Computed values

With r²SCAN, we obtain for KPdNb7O19 in #7 a theoretical density of 5.11 g/cc, an E_compound − E_competing phases of 39 meV atom⁻¹ and an energy of cohesion of 6.39 eV per atom.